First-principles data

Calculations on interstitial H near the interface of Al2O3 on cation-terminated In0.5Ga0.5As(001) (0.6 Å into the amorphous Al2O3 from interface 1, the upper cation-terminated (001) face of In0.5Ga0.5As against Al2O3, bonded to 1 O at charge +1, bonded to 1 O at charge -1) with r2SCAN meta-GGA (remark: one site in one model; one charge is only metastable; includes a wider rearrangement of the stack; the H stays a proton, with its electrons on the stack's own atoms; not converged with the cell's size; the same calculation in HSE06 missed its lab check) yield a transition level above valence band of In0.5Ga0.5As (0/-1) of 0.48 eV.
With LAK ΔSCF on r2SCAN geometries, we obtain for an O atom (neighbours Zn at 2.01 Å (which has 4 O), In at 2.13 Å (5 O), In at 2.16 Å (5 O), In at 2.23 Å (5 O); 2.6 Å from the defect) at an O vacancy holding two H (charge 0; as two H on metals; the missing O was bonded to 3 In and 1 Zn; nearest metals In at 2.0 Å, In at 2.1 Å, Zn at 2.5 Å, In at 2.6 Å and Zn at 3.2 Å) in a-InGaZnO (In:Ga:Zn = 2:1:3) (remark: not checked against measurements; a learned potential made the glass) a core-level O 1s binding-energy shift (relative to its element's mean in the defect-free film) of 0.05 eV.
With binary-encounter-Bethe (BEB) theory on G0W0 levels//ωB97X-D3(BJ), we obtain for gaseous In(O2CH)3 (name: tris(formato)indium) (remark: not checked against measurements) a total electron-impact ionization cross section at 100 eV of 18.6 Å², a total electron-impact ionization cross section at 200 eV of 16.3 Å², a total electron-impact ionization cross section at 500 eV of 10.3 Å² and a total electron-impact ionization cross section at 1000 eV of 6.48 Å².
With harmonic transition-state theory on r2SCAN+rVV10//rev-vdW-DF2, we obtain for the reaction Hf(HN(CH3)2)(N(CH3)2)3N* → Hf(N(CH3)2)3N* + HN(CH3)2* on Hf/N-terminated HfN(100) (remark: the same calculation in rev-vdW-DF2 missed its lab check on barriers; only an estimate, as no saddle converged) a log10 of the forward rate constant in s⁻¹ (200 °C) of 3.6, a log10 of the forward rate constant in s⁻¹ (300 °C) of 5.7, a log10 of the forward rate constant in s⁻¹ (400 °C) of 7.1 and a log10 of the backward rate constant in s⁻¹ (300 °C, per site at unit coverages) of 1.5.
With rev-vdW-DF2, we obtain for the reaction HCl* + O* → OH* + Cl* on Ru(0001) precovered with 9.8 O per nm² (1.02 nm² cell) (remark: not checked against measurements) a reaction energy (each species adsorbed separately) of -0.69 eV.
Calculations on the etch step (*O)2SiF2 + HF(g) + NH3(g) → (*O)SiF3 + *OH + NH3(g) (HF breaking the Si-O back bond, with NH3 as the proton's relay; once the site has reacted with 1 HF) on α-quartz SiO2(10-10) with 7.6 vicinal silanols per nm² (1.31 nm² cell) with rev-vdW-DF2//r2SCAN+rVV10 (remark: not checked against measurements; a better way to the gas may need less) yield a desorption energy of the gaseous product of 0.61 eV.
With HSE06 on r2SCAN geometries, we obtain for an O atom (bonded to 2 In and 1 Zn; 1.56 Å from the defect) at an O vacancy holding two H (charge +2; as one H on metal and a hydroxyl; the missing O was bonded to 2 In and 2 Zn; nearest metals In at 2.1 Å, In at 2.1 Å, Zn at 2.2 Å, Zn at 2.5 Å and Ga at 3.4 Å) in a-InGaZnO4 obtained at a quenching rate of 3 K ps⁻¹ (remark: such values missed their lab check; a learned potential made the glass) a quadrupole coupling C_Q of ¹⁷O of 4.21 MHz.
Calculations on the second transition state in the aqueous cleavage of the Si-O bond of Si(OSiH3)2(CH3)-OSiH3 (a cluster model of a low-k organosilicate) by water (helped by acetic acid) (3 further explicit waters, etchant at 1 mol/L, associative path; at this point: Si-O breaks and 2 H transfers) with ωB97M-V/SMD//B3LYP-D4 yield a Si-O Wiberg bond order (bond to the leaving group) of 0.40, an intrinsic atomic orbital charge on the central Si of 1.78 e and an intrinsic atomic orbital charge on the leaving O of -0.91 e.
Calculations on Mg-for-Hf substitution in the TiN(001)/a-HfO2/TiN(001) stack (2.4 Å from the outermost atomic plane of the electrode at interface 1, coordinated by 1 N and 5 O, 8.6×10¹³ cm⁻²) with HSE06 hybrid DFT (remark: one site in one model) yield a number of Bader electrons that the electrode gains from the defect of -0.91 and a Bader charge of the Mg atom of 1.76 e.
With rev-vdW-DF2, we obtain for CHCCHCCO adsorbed on the Rh(100) surface a zero-point energy change on adsorption of 0.03 eV, a net Bader charge on the adsorbate of -0.64 e, a work function change on adsorption (one adsorbate per 1.16 nm²) of -0.13 eV and a highest harmonic wavenumber of the adsorbate of 2996 cm-1.
With DD-PBE0 on HSE06 geometries, we obtain for Ru on Ti's site in rutile TiO2 (P42/mnm) (charge +1, spin 3/2, about D2h symmetry, nucleus: Ti with 6 O at 1.90 to 2.00 Å, 3.01 Å from the atom with the most spin, mean of 2 alike) (remark: hardly checked against measurements for such a metal) an isotropic ⁴⁷Ti hyperfine coupling a of -3.69 MHz and an axial ⁴⁷Ti hyperfine coupling b (A∥ = a + 2b) of -0.47 MHz.
Calculations on the step in which adsorbed Al(CH3)2 and adsorbed NiCl2 react to give adsorbed Al(CH3)2Cl and adsorbed NiCl on Al-terminated NiAl(100) with RPBE//rev-vdW-DF2 (remark: close to its periodic image, so may depend on the cell's size; further bonds break past the saddle) yield an activation barrier from the separately adsorbed reactants of 0.55 eV.